First-principles data

Within HSE06, MgCdZn3Te5 [Cm] is found to have a lattice constant a of 14.72 Å, a lattice constant b of 4.437 Å, a lattice constant c of 10.92 Å, a density of 5.179 g/cm³, a mean distance to the nearest neighbour of 2.694 Å and a β of the conventional cell of 119.2 °.
A neutral indium vacancy (V(In)) (site 2 of 2) in thallium indium iodide (TlIn₄I₅) [#12] (30-atom cell, μi = μi(pure element)) was studied in PET-OMAD-S (machine-learned potential), where its formation energy equals -0.1 eV.
Within PBEsol, a lithium-on-cadmium substitution (Li(Cd)) in Ba-Pt-Cd compound BaPt₂Cd₄ [#136] (sublattice concentration 1/16) is found to have a density of states within about 0.4 eV of the Fermi level of 0.372 states/eV per atom.
Within HSE06, an indium-on-gallium substitution (In(Ga)) (next to 2 Co and 3 Ga) in La-Co-Ga compound LaCoGa₆ [#123] (sublattice concentration 1/24) is found to have a density of states within about 0.4 eV of the Fermi level of 0.271 states/eV per atom.
Within AM05, a palladium-on-ruthenium substitution (Pd(Ru)) in Ta-Ru compound Ta₃Ru [#223] (sublattice concentration 1/8) is found to have a density of states within about 0.4 eV of the Fermi level of 0.629 states/eV per atom.
A nickel-on-zinc substitution (Ni(Zn)) (site 2 of 2) in magnesium rhodium zinc germanide (MgRh₄Zn₂Ge) [#123] (sublattice concentration 1/8) was studied in SevenNet-0 (machine-learned potential), where its substitution energy equals 1.3 eV.
Within HSE06, a (111)-oriented L12 TiIr₃ surface (8.9 Å thick film) (remark: doubtful: it includes the strain energy of another functional's geometry) is found to have a surface energy of 2.9 J/m².
A neutral platinum vacancy (V(Pt)) (site 2 of 5) in Pt₅S₄Se₅Te [#156] (45 atoms per supercell) was studied in r2SCAN+D3(BJ), where its density of states within about 0.4 eV of the Fermi level equals 0.283 states/eV per atom.
Within PBEsol, the (001) surface of Yb-Au compound YbAu₃ [#59] (10.4 Å thick film) is found to have a surface energy of 1.1 J/m².
Within TM, the (010) surface of cadmium tin zinc oxide (CdSnZnO₃) [#11] (8.8 Å thick film) is found to have an ionization potential of 5.1 eV.
Within PBEsol, neutral interstitial strontium (Srᵢ) in strontium silver telluride (SrAg₂Te₂) [#164] (45 atoms per supercell) is found to have a largest shift of a host atom of 2.098 Å.
Within MS0, a (112̄0)-oriented Sc₂SbTe surface [#160] (4.0 Å thick film) is found to have a work function of 4.0 eV.
Within HISS, a (112̄0)-oriented Li₂YO₆I surface [#148] (5.1 Å thick film) is found to have an ionization potential of 7.8 eV.
A zinc-on-aluminum substitution (Zn(Al)) in double perovskite Sr₂AlTaO₆ (sublattice concentration 1/4) was studied in r2SCAN, where its largest spin moment on one atom equals 0.178 μB.
A selenium-on-phosphorus substitution (Se(P)) in Al₃N₂P [#119] (sublattice concentration 1/9) was studied in BEEF-vdW, where its substitution energy equals 0.4 eV.
A neutral P vacancy (site 2 of 7) in Ga4B3P7 [Cm] (42-atom cell) was studied in DD-PBE0, where its theoretical gap between filled and empty levels equals 0.000 eV, its net spin moment of the cell equals 1 μB and its largest spin moment on one atom equals 0.207 μB.
A strontium-on-potassium substitution (Sr(K)) (12-fold site) in potassium zinc fluoride (K₃Zn₂F₇) [#139] (sublattice concentration 1/6) was studied in vdW-DF-cx, where its theoretical widest gap near the Fermi level equals 4.008 eV and its theoretical gap between filled and empty levels equals 0.000 eV.
The (110) surface of Sc-Ag-Cu-In compound ScAgCuIn [#216] (11.5 Å thick film) was studied in AM05, where its work function equals 3.8 eV.
A neutral antimony vacancy (V(Sb)) (site 2 of 5) in In₅GaPSb₅ [#8] (36-atom cell, μi = μi(pure element)) was studied in optB88-vdW (remark: doubtful: it includes the strain energy of another functional's geometry), where its formation energy equals 1.4 eV.
Si2S [P21/m] was studied in r2SCAN+rVV10, where its bulk modulus equals 41 GPa.
Neutral interstitial nickel (Niᵢ) in radium iridium nickel oxide (Ra₂IrNiO₆) [#225] (30 atoms per supercell) was studied in PBE0, where its theoretical widest gap near the Fermi level equals 1.725 eV, its theoretical gap between filled and empty levels equals 1.725 eV, its net spin moment of the cell equals 13 μB and its largest spin moment on one atom equals 1.762 μB.
Within r2SCAN, wurtzite InAs [P63mc] is found to have a formation energy of -0.4 eV per atom. When InAs (ZnS type, F-43m) is measured, the formation enthalpy is -57.7 kJ/mol (298 K).
Within r2SCAN, Te substituting for Se in Hf4AlC2Se [P-6m2] (1 in 4) is found to have a substitution energy of 2.0 eV.
Within PBEsol+U, Pb substituting for Ni in NiWO4 [P2/c] (1 in 4) (remark: not the ground state) is found to have a net spin moment of the cell of 6 μB and a largest spin moment on one atom of 1.790 μB.